{"formula": "magnesium manganese chloride MgMnCl6", "sg": "P312", "xc": "PBEsol+DMFT", "largest long-lived d-shell local moment in the paramagnetic state [μ_B]": 3.163, "maximum equal-time d-shell moment [μ_B]": 3.375}
{"formula": "Nb3TeCl7", "sg": "P3m1", "xc": "PBEsol+DMFT", "largest long-lived d-shell local moment in the paramagnetic state [μ_B]": 0.040, "maximum equal-time d-shell moment [μ_B]": 1.598}
{"formula": "intermetallic MnAu6Ag2", "sg": "C2/m", "case": "-1.2% biaxial strain in the (100) plane", "xc": "PBEsol+DMFT", "largest long-lived d-shell local moment in the paramagnetic state [μ_B]": 3.924, "maximum equal-time d-shell moment [μ_B]": 4.002}
{"formula": "hcp Ru", "sg": "P63/mmc", "case": "-0.8% biaxial strain in the (0001) plane", "xc": "PBEsol+DMFT", "largest long-lived d-shell local moment in the paramagnetic state [μ_B]": 0.092, "maximum equal-time d-shell moment [μ_B]": 1.581, "quasiparticle mass enhancement factor m*/mb": 1.180}